Computed values

At the LC-ωPBE-D3(BJ)/SMD//B3LYP-D4 level, the aqueous cleavage of the B-O bond of [B(OH)F2-OSiH3]⁻ (a cluster model of borosilicate glass) by water (3 further explicit waters, in pure water, dissociative path) (remark: this method missed its lab check; the change with temperature is unreliable; rough, as its top isn't a saddle) shows a log10 of the Eyring rate per bond in s⁻¹ (80 °C, in pure water) of -5.2 and a log10 of the Eyring rate per bond in s⁻¹ (160 °C, in pure water) of -3.2.

At the transition-state theory on rev-vdW-DF2//r2SCAN+rVV10 level, the reaction O-H* + Hf(MeCp)2Me(OMe) → O-Hf(MeCp)2Me* + MeOH (Hf(MeCp)2Me(OMe) = methoxo(methyl)bis(methylcyclopentadienyl)hafnium) at a full inhibitor layer of acetic acid (bound by AcOH + OH* → C2H3O2* + H2O; 3.4 per nm²), less one molecule per cell, on amorphous SiO₂ surface with an OH density of 4.1 nm⁻² (A = 1.45 nm², P = 10 Pa) (remark: not checked against measurements; one patch of a glass that a learned potential made; the slab has a lower form; with estimated vibrations) shows a log10 of the rate constant of the reaction from the adsorbed state in s⁻¹ (250 °C) of 2.3.

According to HSE06 on r2SCAN+rVV10 geometries, a free-standing (001) film of 6 cation layers cut from monoclinic (P21/c) ZrO2 (at -3% biaxial strain, bare) (remark: not checked against measurements; the k-mesh can miss a band edge) has an electron affinity (from the bulk band edge, mean of both faces) of 3.11 eV.

At the r2SCAN with HSE06 band edges level, a silicon atom occupying an oxygen lattice site in Pb₂ZrTiO₆ (space group R3m, rhombohedral) (9b site, 1 Ti and 1 Zr neighbors at an average distance of 2.05 Å) (remark: such peaks were too low in GaN) shows an emission peak if radiative (hole capture at charge +2) of 1.72 eV.

According to r2SCAN+rVV10, H₂S adsorbed at the bare (110) facet of InP (molecularly adsorbed at 0.68 per nm²) has a net Bader charge on the adsorbate of 0.03 e and a vacuum level shift on adsorption of -0.13 eV.

At the HISS level, a threefold-coordinated Ga with a dangling bond, bonded to two As and one O, near the interface of Al₂O₃ on the cation-terminated In₀.₅Ga₀.₅As(001) surface (0.5 Å into the In0.5Ga0.5As from interface 2, the lower cation-terminated (001) face of In0.5Ga0.5As against Al2O3, total charge 0, reaction: Ga• + HCl → Ga-Cl + H) (remark: one path at one site in one model; the dangling bond's spin starts on another atom; the released atom ends up bonded, not free; not checked against measurements) shows a forward barrier of 0.16 eV.

According to PBEsol on r2SCAN+rVV10 geometries, Ruddlesden-Popper Ca2HfO4 (stress-free, space group Pbca, the ideal Ruddlesden-Popper cell's axes a ≤ b) (remark: not checked against measurements) has a mean Born effective charge of Ca along a of 2.31 e, a mean Born effective charge of Ca along b of 2.32 e, a mean Born effective charge of Ca along c of 2.50 e, a mean Born effective charge of Hf along a of 5.51 e, a mean Born effective charge of Hf along b of 5.51 e and a mean Born effective charge of Hf along c of 4.83 e.

According to optB88-vdW//rev-vdW-DF2, *SiH₂ → *SiH + *H over Co(0001) (remark: the same calculation in rev-vdW-DF2 missed its lab check; no saddle was found on the path) has an energy of the proposed path's top above the adsorbed reactant of 0.40 eV.

At the ωB97M-V//ωB97X-D3(BJ) level, gaseous CF2CHO (remark: not checked against measurements) shows an adiabatic electron affinity of 1.66 eV.

At the DFT (r2SCAN) level, Ir (fcc) sigma-9 (221)[1-10] symmetric tilt boundary containing Al (solute concentration at the boundary of 1 atom/0.89 nm²) (remark: only its sign was checked against measurements) shows a Rice-Wang change in the work of separation per solute atom (negative if embrittling) (solute at its most stable site on either fracture surface) of -0.64 eV and a change in the work of separation per area (solute at its most stable site on either fracture surface) of -0.12 J/m².

According to r2SCAN+rVV10 on rescaled rev-vdW-DF2 geometries, the (112) slab of tetragonal WSi₂ with one O atom substituted at the W site 5.1 Å below its Si-terminated surface (relaxed O position: off-site) (remark: the same calculation in rev-vdW-DF2 missed its lab check on pure metals) has a substitution energy (O taken from gaseous H2O minus H2, W returned to solid W) of 3.39 eV.

At the r2SCAN+rVV10 level, Hf(MeCp)2Me(OMe) adsorbed on β-Si3N4(0001) with 6.0 F and 6.0 NH per nm² (molecularly adsorbed at 0.67 per nm²) shows a shortest nonbonded distance from adsorbate O to surface H of 2.38 Å, a largest change in Hf-C bond length on adsorption of -0.032 Å and a largest change in Hf-O bond length on adsorption of 0.026 Å.

According to harmonic transition-state theory on RPBE//rev-vdW-DF2, the reaction Ni(Me-amd)* → Ni(CH3NC(CH3)NCH2)* + H* on Ni(111) (Me-amd: N,N'-dimethylacetamidinate) has a log10 of the forward rate constant in s⁻¹ (200 °C) of 9.6, a log10 of the forward rate constant in s⁻¹ (300 °C) of 10.2, a log10 of the forward rate constant in s⁻¹ (400 °C) of 10.7 and a log10 of the backward rate constant in s⁻¹ (300 °C, per site at unit coverages) of 6.3.

According to PBEsol on r2SCAN+rVV10 geometries, Y_Hf–V_O pair at the 180° (010) DW in polar o-phase HfO₂ (Pca2_1) (X2^- mode keeps its sign across the DW, polar layers unshifted, q = +1, pair at (0, 0, 0) and (-0.25, -0.25, -0.25) in the nonpolar reference cell, O_3c site, 1 pair/53 Å² of DW) (remark: not checked against measurements; uncorrected for its images' field, which can attract the wall; the defect changes its form as the wall passes) has a size of its energy difference between the two domains of 0.072 eV.

At the ωB97M-V//ωB97X-D3(BJ) level, the gas-phase dissociation Si(tBu)Cl3⁻ → Si(tBu)Cl2 + Cl⁻ (remark: not checked against measurements) shows a dissociation energy at 0 K of 1.48 eV.

According to ωB97M-V/SMD//B3LYP-D4 with 12 explicit outer waters, [VO(OH)(H₂O)₄]²⁺(aq) (octahedral coordination, spin singlet) has a mean total intrinsic atomic orbital charge on the outer waters of 0.84 e.